{"compound": "K2AgVSe4", "space_group": "Fddd", "system": "-3% biaxial strain in the (001) plane, other dimensions held", "method": "PBEsol", "strain energy per atom [meV per atom]": 10.64, "mean in-plane stress (negative in compression) [GPa]": -2.176}
{"compound": "gallium monoselenide (GaSe)", "system": "isolated sheet, uniaxial strain of -3% in the sheet plane, transverse to the shortest primitive vector", "method": "HSE06@PBE", "computed energy band gap [eV]": 2.74}
{"compound": "Hf2ZrGeO8", "space_group": "R3m", "method": "r²SCAN", "remark": "doubtful", "average electron effective mass [mₑ]": 1.69}
{"compound": "AlGa5N3Sb3", "space_group": "Pm", "system": "+1% equibiaxial strain in (010)", "method": "MACE-MPA-0 (machine-learned potential)", "strain energy per atom [meV per atom]": 0.654, "mean in-plane stress (negative in compression) [GPa]": 0.466}